According to r2SCAN, the (01-11) surface of La2O2Se (P-3m1) has a specific surface energy of 0.6 J/m2. At the r2SCAN+rVV10 level, the NaSe2Si (1 0 0) surface (#2) shows a specific surface energy of 0.3 J/m2. At the r2SCAN level, the (001) surface of Zr2Ti19Al39 (Pmmm) shows a specific surface energy of 1.7 J/m2. At the r2SCAN level, the (11-20) surface of NiAg4Sn4 (P-6m2) (no spin) shows a specific surface energy of 0.7 J/m2.